dielectric-dependent range-separated hybrid r2SCAN predicts that Ga_i (within the layer) in free-standing single-layer GaS has a q_max (stable charge states) of 1 e and a stable charge state, min. of -1 e.
r2SCAN+rVV10 predicts that a surface Rh atom (bonded to 9 Rh, and to F of the adsorbate; level with the adsorbate-free surface's top heavy atom; one of 6 alike) beside reacted F2 (split into 2 × F (on Rh)) on bare Rh(111) slab (adsorption density 1.01 nm⁻²) (remark: other products may be lower) has a shortest Rh–Rh bond of 2.60 Å, a maximum bond distance r_max(Rh–Rh) of 2.74 Å and a substrate–adsorbate bond distance d(Rh–F) of 2.23 Å.